Calculated properties

r2SCAN+rVV10 run on CO2 adsorbed on α-cristobalite SiO2(101) with 2.4 OSiMe3 and 2.4 OH per nm², coverage 0.61 per nm², intact (remark: one of several forms of this termination; at best metastable, as a reacted form is lower in r2SCAN+rVV10) finished: sum of the net atomic Bader charges over the adsorbate = -0.02 e, adsorption-induced change in vacuum level, ΔE_vac = 0.02 eV